DFT results

[GGA-PBEsol] SiO2(101) (α-cristobalite, 4.9 single silanols/nm²), band of the O-H stretch of OH bonded to Hf (the 3rd highest in wavenumber of 3 such; one mode per cell) at the reacting site before the step Hf-O-H* + Ti(OMe)4 → Hf-O-Ti(OMe)3* + MeOH (earlier: HfCl4 binds at O-H and loses Cl as HCl, then H2O replaces the grafted group's Cl with OH, releasing HCl (three times)), supercell cross-section 1.6 nm²: mean length of the stretching bonds = 0.973 Å
[HSE06-D3(BJ)//r2SCAN+rVV10] 4H-SiC(000-1), with one H on each top C atom, etch step (*Si)3CH + HF(g) + HF(g) → (*Si)3CF + HF(g) + H2(g) (HF replacing H, with a second HF as the proton's relay), 0.98 nm² cell (remark: not checked against measurements; on the hexagonally stacked one of this polytype's two terraces): co-adsorption energy of both molecules before reaction (negative if bound) = -0.52 eV, reaction energy (from the separated reactants to the separated products) = 1.56 eV
[HISS] a Ge dangling bond (backed by three Ge) with added OH near the interface of HfO2 on Ge(001), 0.4 Å into the Ge from interface 1, the upper (001) face of Ge against HfO2 (remark: one site in one model; the site was built around H, so may be tight; a lower structure may be missing; the passivant also bonds to other atoms; includes a wider rearrangement of the stack; not checked against measurements): passivation reaction energy (negative if exothermic) exchanging atoms with O2 molecules and H2 molecules (Fermi level at mid-gap of Ge) = -3.06 eV, passivation reaction energy (negative if exothermic) from H2O, releasing 1/2 H2 (Fermi level at mid-gap of Ge) = -0.30 eV
[LDA on PBEsol geometries] LaSi2 in I41/amd, tetragonal, randomly located silicon vacancy defects (V_Si), c = 6.2/100 per lattice site, or 9% relative to Si sites only (remark: from only one cell): density of states at the Fermi level = 0.46 states/(eV atom)
[HSE] Si dangling bond (backed by three Si) with added NH2 near the interface of nitrided SiO2 on Si(001), 1.4 Å from interface 1 on the Si side (remark: one site in one model; the site was built around H, so may be tight; a lower structure may be missing; its depth differs with its charge; not checked against measurements): binding energy (positive if bound) relative to a free NH2 radical (charge 0 before and after) = 3.74 eV, binding energy (positive if bound) relative to a free NH2 radical (Fermi level at the VBM of Si) = 3.74 eV, binding energy (positive if bound) relative to a free NH2 radical (Fermi level at mid-gap of Si) = 3.74 eV, binding energy (positive if bound) relative to a free NH2 radical (Fermi level at the CBM of Si) = 3.43 eV
[r²SCAN] monoclinic HfO2 in P21/c, monoclinic, Te on the O site (TeO), charge state +2, at the O site coordinated by 3 Hf at 2.04–2.14 Å: Bader charge of O (one atom 2.4 Å from the defect's centre) = -1.26 e, Bader charge of Hf (one atom 2.4 Å from the defect's centre) = 2.46 e, Bader charge of O (one atom 2.5 Å from the defect's centre) = -1.26 e, Bader charge of Hf (one atom 2.5 Å from the defect's centre) = 2.53 e, Bader charge of Hf (one atom 2.7 Å from the defect's centre) = 2.61 e, Bader charge of O (one atom 2.7 Å from the defect's centre, the lower in value of 2 sorts there) = -1.37 e
[HSE] interstitial silicon near the interface of SiO2 on Si3N4, 1.8 Å into the amorphous SiO2 from interface 1, bonded to 1 N + 2 O + 1 Si at charge +2, bonded to 2 O + 2 Si at charge 0 (remark: one site in one model; this method missed its lab check): isotropic Si-29 hyperfine coupling of the atom with the most spin (charge state +1) = -620.8 MHz
[one-shot HSE06 on r2SCAN+rVV10 orbitals and geometries] a free-standing (-111) film of 6 cation layers cut from monoclinic (P21/c) HfO2, with 2 H2O taken up on each face, doped with 2 Y for Hf and 1 O vacancy per 44 Å² cell, dopants in the outermost cation layer (remark: not checked against measurements; includes a lasting rearrangement of the host): solution energy (taking up bixbyite Y2O3 and giving off monoclinic HfO2) = -0.158 eV per Y
[LAK on r2SCAN geometries] amorphous In-Ga-Zn oxide (In:Ga:Zn = 4:1:1), Ga atom (bonded to 4 O; 3.73 Å from the defect) at an O vacancy (charge +2; the missing O was bonded to 2 In and 1 Ga; nearest metals In at 2.0 Å, Ga at 2.1 Å, In at 2.7 Å, Zn at 3.1 Å and Ga at 3.1 Å) (remark: such values missed their lab check; a learned potential made the glass): quadrupole coupling C_Q of ⁷¹Ga = -16.6 MHz
[rev-vdW-DF2] CH3CH2O* on Ir(111) at an EtCp precoverage of 1.9 nm⁻², cell cross-section 1.61 nm^2: net Bader charge on the adsorbate = -0.48 e, work function change on adsorption = 0.01 eV, highest harmonic wavenumber of the adsorbate = 3004 cm-1
[r2SCAN with HSE06 band edges] InAlP2 in P-4m2, C on P's site (remark: this method missed its lab check): highest stable charge = 0.00 e, lowest stable charge = -1 e
[ωB97M-V//ωB97X-D3(BJ)] the gas-phase reaction Mo(N(CH3)2)4 + Si(NH2)4 → Mo(NHSi(NH2)3)(N(CH3)2)3 + HN(CH3)2, second reactant: a molecular model of an amino group; surface modeled: silicon nitride (remark: not checked against measurements; the new group bends back onto the metal, which a surface may not allow; a ground state's spin is unsure): reaction enthalpy at 298 K = -4.7 kJ/mol, Gibbs energy of reaction at 100 °C and 1 bar = -6.1 kJ/mol, Gibbs energy of reaction at 200 °C and 1 bar = -6.2 kJ/mol, Gibbs energy of reaction at 300 °C and 1 bar = -6.2 kJ/mol, Gibbs energy of reaction at 400 °C and 1 bar = -6.1 kJ/mol